* ordered In0.75Ga0.25N(010) in Cm, 6.9 Å thick layer: HSEsol ionization energy 6.1 eV
* ZrOSe(001) in P2_13, 8.7 Å thick layer: PBEsol ionization energy 4.6 eV